Simulation summary

With r2SCAN+rVV10, we obtain for In13 P11 S3 (space group #143) a crystallographic density Dx of 4.62 g/cm³, a ΔE vs. competing phases of 46 meV per atom and a crystal binding energy relative to isolated atoms of 3.45 eV/atom.